Task: estimate the r²SCAN-D4/SMD//B3LYP-D4 result for Ge–H bond rupture by F⁻(aq) in the Ge model cluster Ge(GeH<sub>3</sub>)F<sub>2</sub>–H (microsolvated by 3 extra waters, 1 mol/L etchant, associative route, not the most favorable path found) (remark: this method missed its lab check; rough, as a constrained structure stands in for a saddle; ωB97M-V's barriers for Ge and SiGe are far above those from measured etch rates).
Answer: Gibbs energy barrier at 25 °C (largest rise from the reactants or any minimum reached first) 110.8 kJ/mol

Task: estimate the r2SCAN meta-GGA result for an In atom (neighbours O at 2.05, 2.10, 2.26 and 2.40 Å; H at 1.76 Å; nearest metal Zn at 3.13 Å; 1.76 Å from the defect) at interstitial H (charge -1; as H on metal; nearest metals In at 1.8 Å, Ga at 2.7 Å, Zn at 2.8 Å, Ga at 3.1 Å and In at 3.3 Å) in low-density non-crystalline InGaZnO<sub>4</sub> (mass density 4.75 g/cm³) (remark: such values missed their lab check, which had only other elements; a learned potential made the glass; usually not the lowest form at this charge).
Answer: quadrupole coupling C_Q of ¹¹⁵In -371 MHz and field-gradient asymmetry η 0.76

Q: What does DFT (PBEsol) give for Pca2₁ HfO<sub>2</sub> with Zr on 25% of cation sites, the dopants filling neighbouring cation planes one after another along b (polar–spacer layer exchange pathway, uniform ferroelectric switching in a Hf<sub>24</sub>Zr<sub>8</sub>O<sub>64</sub> supercell at zero stress) (remark: not checked against measurements; another path to the same state is lower)?
A: The switching barrier is 93.8 meV per formula unit.

Task: estimate the r²SCAN ΔSCF on r²SCAN+rVV10 geometries result for a C atom (bonded to 2 H, C and S) of intact adsorbed EtSH on bare (10-10) face of AlN (areal coverage of 1.08 per square nanometer) (remark: not checked against measurements; at best metastable, as a reacted form is lower).
Answer: core-level C 1s binding-energy shift (relative to C bonded to 2 H, C and S in gaseous EtSH) -0.54 eV, initial-state part of the C 1s shift (relative to C bonded to 2 H, C and S in gaseous EtSH) 0.98 eV and final-state (screening) part of the C 1s shift (relative to C bonded to 2 H, C and S in gaseous EtSH) -1.52 eV

Task: estimate the a collision-limit estimate on CCSD(T)//PBE0-D3(BJ) result for the gas-phase reaction Ga(tfac) → Ga + tfac (tfac: trifluoroacetylacetonato) (remark: not checked against measurements).
Answer: log10 of an upper bound on the high-pressure rate constant in s⁻¹ (200 °C) -29.6, log10 of an upper bound on the high-pressure rate constant in s⁻¹ (300 °C) -21.5 and log10 of an upper bound on the high-pressure rate constant in s⁻¹ (400 °C) -15.7

Q: What does rev-vdW-DF2 give for CH<sub>3</sub>NH* dissociation to CH<sub>3</sub>N* + H* over the hexagonal MoSi<sub>2</sub>(10-11) surface with Si termination (remark: this method missed its lab check)?
A: The activation barrier from the adsorbed reactant is 1.21 eV.

Q: What does rev-vdW-DF2 give for the reaction CH3OH* → CH2OH* + H* on Mo(110) precovered with 2.7 CH2CHCH2 per nm² (1.12 nm² cell) (remark: not checked against measurements)?
A: The reaction energy (each species adsorbed separately) is -0.38 eV.

Q: What does HSE06 (partly with r²SCAN force constants) + T-matrix and Boltzmann transport give for a substitutional Ti impurity at the Ga site (TiGa) in β-gallium(III) oxide (C2/m, #12) (octahedral Ga site, +1 charge state, free-carrier scattering neglected, defect concentration 1×10²⁰ cm⁻³) (remark: the same calculation in r2SCAN missed its lab check on dopants that give free carriers; the change in the bonds probably reaches beyond the atoms calculated)?
A: The mean phonon-defect scattering rate from the mass change alone (1.5 THz) is 0.040 ns⁻¹, the mean phonon-defect scattering rate from the mass change alone (2 THz) is 0.15 ns⁻¹, the mean phonon-defect scattering rate from the mass change alone (3 THz) is 0.73 ns⁻¹, the mean phonon-defect scattering rate from the mass change alone (4 THz) is 5.5 ns⁻¹ and the mean phonon-defect scattering rate from the mass change alone (6 THz) is 13 ns⁻¹.

Q: What does r²SCAN+rVV10//rev-vdW-DF2 give for the reaction Co(CH2CHCH)(CO)3* → Co(CO)3* + CH2CHCH* on Si-terminated CoSi2(111) (remark: this method puts whole depositions too far uphill)?
A: The reaction energy (each species adsorbed separately) is -0.26 eV.

Task: estimate the ωB97X-D3(BJ) result for the gas-phase reaction TaCl<sub>5</sub> + H<sub>2</sub>O<sub>2</sub> → Ta(OOH)Cl<sub>4</sub> + HCl.
Answer: reaction entropy at 298 K and 1 bar -11.4 J/(mol K) and zero-point contribution to the reaction enthalpy -8.0 kJ/mol

Q: What does r2SCAN meta-GGA give for interstitial H in amorphous In-Ga-Zn oxide (In:Ga:Zn = 3:1:1) (168-atom sample no. 7) (remark: a learned potential made the glass; not checked against measurements; the RPA puts such levels lower in energy)?
A: The transition level below conduction band (+1/-1, between each charge's most stable site, counting only the hydride at -1) is -1.32 eV.

Q: What does CCSD(T)//ωB97X-D3(BJ) give for the gas-phase oxidative addition of SiH<sub>2</sub>Cl<sub>2</sub> to RhCl(CO)<sub>2</sub> to form Rh(SiH<sub>2</sub>Cl)Cl<sub>2</sub>(CO)<sub>2</sub> (remark: the same calculation in ωB97M-V missed its lab check on activation energies; its basis overbinds saddles with such heavy atoms, so the barrier is probably too low)?
A: The activation enthalpy at 298 K (from separated reactants, singlet path) is -27.8 kJ/mol.

Q: What does DFT (PBEsol) give for the Si vacancy on the Hf/Si-terminated (101) surface of CuAl<sub>2</sub>-type Hf<sub>2</sub>Si (bulk-truncated surface, most stable termination) (remark: the same calculation in r2SCAN missed its lab check on pure metals' adatoms; this ideal face wouldn't be stable in equilibrium)?
A: The migration barrier (along [-1-11]) is 2.33 eV, the activation energy of diffusion, formation plus migration (along [-1-11], stoichiometric crystal at 300 °C) is 3.70 eV, the migration barrier (across [-1-11]) is 3.02 eV and the activation energy of diffusion, formation plus migration (across [-1-11], stoichiometric crystal at 300 °C) is 4.38 eV.

Task: estimate the r²SCAN+rVV10 result for the reaction O-H* + MoCl5 → O-MoCl4* + HCl at a full inhibitor layer of aniline (bound by aniline + OH* → C6H6N* + H2O; 4.2 per nm²), less one molecule per cell, on OH-covered Cu<sub>2</sub>O(100) (5.6 bridging OH per nm²), a model for native Cu oxide (supercell area of 1.43 nm²) (remark: an unconfirmed saddle).
Answer: reacting H-Cl distance at the transition state 1.34 Å, reacting Mo-O distance at the transition state 1.96 Å, reacting O-H distance at the transition state 1.72 Å and reacting Mo-Cl distance at the transition state 2.71 Å

Task: estimate the ωB97X-D3(BJ) result for gaseous ZnCl(OtBu)⁻ (doublet, anion of: (tert-butoxo)chlorozinc).
Answer: zero-point energy 3.425 eV

Task: estimate the r²SCAN+rVV10 result for H2 adsorbed on a full inhibitor layer of acetic acid (bound by AcOH → C2H3O2* + ½ H2; 6.7 per nm²) on bare (111) face of copper (supercell area of 1.48 nm²).
Answer: change in the cell's dipole moment on adsorption (positive if its positive end points outward) -0.05 e Å, change in work function on adsorption 0.07 eV, zero-point correction to the adsorption energy 0.10 eV and harmonic entropy of adsorption (250 °C, 1 bar) -97 J/(mol K)